Within PBEsol+D3, NaP2SbSe6 (C2, #5) (remark: doubtful: it includes the strain energy of another functional's geometry) is found to have a formation energy per atom of -0.30 eV atom⁻¹.
Within AM05, K2MoCl3Br3 (R3m, #160) (remark: doubtful: it includes the strain energy of another functional's geometry) is found to have a formation energy per atom of -1.39 eV atom⁻¹.
Within DFT (PBEsol), CoPtCu (I4mm, #107) (remark: doubtful: it includes the strain energy of another functional's geometry) is found to have a formation energy per atom of 0.02 eV atom⁻¹.
Within MS2, Pb3Ga5 (C222) (remark: doubtful: it includes the strain energy of another functional's geometry) is found to have a formation energy per atom of 0.10 eV atom⁻¹.
PdNiGeSi (Pmm2, #25) was studied in SevenNet-l3i5 (machine-learned potential) (remark: doubtful: it relaxed to a cell whose proportions differ from the given one's by over 8%), where its formation energy per atom equals -0.31 eV atom⁻¹.
Mg2TiB6 (Cmmm) was studied in DFT (PBEsol), where its formation energy per atom equals -0.42 eV atom⁻¹.
Sn4SeTe3 (R-3m) was studied in DFT (PBEsol), where its formation energy per atom equals -0.36 eV atom⁻¹.
AsSb3Se3Te3 (Cm, #8) was studied in PBE+D3(BJ), where its formation energy per atom equals -0.14 eV atom⁻¹.
Within SevenNet-0 (machine-learned potential), La3LuO6 (R-3) is found to have a formation energy per atom of -3.55 eV atom⁻¹.
Within DFT-LDA, PtIr3 (P2/m, #10) (remark: doubtful: it includes the strain energy of another functional's geometry) is found to have a formation energy per atom of 0.34 eV atom⁻¹.
ScHO2 (P21/m) was studied in rev-vdW-DF2, where its formation energy per atom equals -2.74 eV atom⁻¹. Experiment gives ScHO2 (orthorhombic) a formation enthalpy of -1093.3 kJ/mol (298 K).
Hf2ZrSi2N5 (I4/mmm, #139) was studied in PET-OMat-S (machine-learned potential), where its formation energy per atom equals -0.91 eV atom⁻¹.
Within rSCAN, MgZnO2 (R3m, #160) is found to have a formation energy per atom of -2.30 eV atom⁻¹.
WMoSe2Te2 (P3m1, #156) was studied in DFT (r2SCAN) (remark: doubtful: it includes the strain energy of another functional's geometry), where its formation energy per atom equals -0.38 eV atom⁻¹.
Within DFT (r2SCAN), Sr3ZrSn2O9 (P-3m1) is found to have a formation energy per atom of -2.83 eV atom⁻¹.
B2 WMo (initial structure: CsCl type) was studied in revPBE, where its formation energy per atom equals -0.02 eV atom⁻¹.